We ran PBE+D3(BJ) on Cl substituting for S (site 2 of 4) in ZrPtS4 (space group P3m1) (6.25% Cl) (remark: doubtful) and found that its total spin moment per cell is 0.318 μ_B and its maximum local spin moment is 0.050 μ_B.

We ran PBEsol on a neutral As vacancy in Al2PAs (space group R3m) (28-atom cell) (remark: doubtful) and found that its total spin moment per cell is 0.999 μ_B.

When a neutral Pb antisite on the Se site in Li4PbSe2I2 (space group P4/mmm) (simulation box of 36 atoms) is calculated with PBE+D3, the total spin moment per cell is 2 μ_B and the maximum local spin moment is 1.107 μ_B.

We ran PBE on a neutral N vacancy (site 2 of 8) in Sn2GeSi3N8 (space group Pm) (28-atom cell) (remark: doubtful) and found that its total spin moment per cell is 0.458 μ_B and its maximum local spin moment is 0.037 μ_B.

When O-site H in α-quartz silicon(IV) oxide (space group P3221) (1/18 substitution) is calculated with LAK, the total spin moment per cell is 1 μ_B and the maximum local spin moment is 0.287 μ_B.

We ran PBEsol on P substituting for O (site 2 of 3) in NaH2AlCO5 (space group Imma) (1 in 20) and found that its total spin moment per cell is 1 μ_B and its maximum local spin moment is 0.162 μ_B.

We ran PBEsol on S-site As (site 1 of 4) in ordered CdS0.8Se0.2 (space group Cm) (1/12 substitution) (remark: doubtful: the moment doesn't fit the electron count, so bands are partly filled on this k-mesh) and found that its total spin moment per cell is 0.552 μ_B and its maximum local spin moment is 0.102 μ_B.

We ran HSE06 on a neutral In vacancy (site 2 of 2) in a sheet of BiIn2SbTe6 (20-atom cell) (remark: doubtful) and found that its total spin moment per cell is 0.496 μ_B and its maximum local spin moment is 0.033 μ_B.

When a neutral vacancy on the P sublattice in ordered InAs0.75P0.25 (space group P-43m) (simulation box of 32 atoms) is calculated with PBEsol (remark: doubtful), the total spin moment per cell is 0.500 μ_B and the maximum local spin moment is 0.029 μ_B.

When Y-site Zr in YAlO3 (yttrium monoaluminate) (space group Imma) (1/8 substitution) is calculated with PBEsol, the total spin moment per cell is 1 μ_B.

We ran PBE on Sn-site Fe (next to 5 S and 1 Se) in ordered SnS1.5Se0.5 (space group Ima2) (1/8 substitution) and found that its total spin moment per cell is 1.998 μ_B and its maximum local spin moment is 1.708 μ_B.

When a neutral vacancy on the In sublattice in In2Ga2P3As (space group Cmm2) (simulation box of 32 atoms) is calculated with PBE (remark: doubtful), the total spin moment per cell is 0.917 μ_B.

We ran PBEsol on a neutral vacancy on the Be sublattice in wurtzite beryllium monoxide (simulation box of 36 atoms) and found that its total spin moment per cell is 2 μ_B and its maximum local spin moment is 0.318 μ_B.

When a neutral As antisite on the In site (next to 1 As and 3 Sb) in In3Ga2As3Sb2 (space group Cm) (simulation box of 30 atoms) is calculated with r2SCAN (remark: doubtful), the total spin moment per cell is 0.223 μ_B and the maximum local spin moment is 0.049 μ_B.

We ran LDA+U on Zn substituting for Li (6-fold site) in Li2TiMoO6 (space group R3) (25% Zn) (remark: doubtful) and found that its total spin moment per cell is 0.998 μ_B and its maximum local spin moment is 0.861 μ_B.

When Bi substituting for Se in MgCd2SeTe2 (space group P3m1) (1 in 4) is calculated with RPBE, the total spin moment per cell is 1 μ_B and the maximum local spin moment is 0.405 μ_B.

We ran PBEsol on the neutral Li interstitial in B1 barium monosulfide (simulation box of 32 atoms) (remark: doubtful) and found that its total spin moment per cell is 0.000 μ_B and its maximum local spin moment is 0.000 μ_B.

We ran r²SCAN+rVV10 on a neutral O vacancy (site 1 of 4) in SrPbTi2O6 (space group Pmm2) (40-atom cell) (remark: doubtful) and found that its total spin moment per cell is 0.222 μ_B and its maximum local spin moment is 0.033 μ_B.

When a neutral vacancy on the As sublattice (6-fold site) in K5SnAs3 (space group P21/c) (simulation box of 36 atoms) is calculated with r2SCAN, the total spin moment per cell is 1.001 μ_B and the maximum local spin moment is 0.105 μ_B.

We ran HSE06 on N-site Si (site 2 of 6) in ordered In0.5Al0.5N (space group P3m1) (1/18 substitution) and found that its total spin moment per cell is 1.001 μ_B and its maximum local spin moment is 0.199 μ_B.

We ran PBEsol on a neutral Bi vacancy in Bi2GeO5 (space group Cmc21) (32-atom cell) and found that its total spin moment per cell is 0.993 μ_B and its maximum local spin moment is 0.133 μ_B.

When a neutral Cu interstitial in hexagonal La2O3 (space group P-3m1) (under +2% of biaxial strain in the (0001) plane, 30-atom cell) is calculated with HSE06 (remark: doubtful), the total spin moment per cell is 1 μ_B.

We ran PBEsol on a neutral vacancy on the Cl sublattice (site 2 of 4) in KFeCl4 (potassium tetrachloridoferrate(III)) (space group P21/c) (simulation box of 24 atoms) and found that its total spin moment per cell is 19 μ_B and its maximum local spin moment is 3.710 μ_B.

When C-site B in magnesite (magnesium carbonate) (dopant: B, 12.5%) is calculated with PBE, the total spin moment per cell is 1 μ_B and the maximum local spin moment is 0.214 μ_B.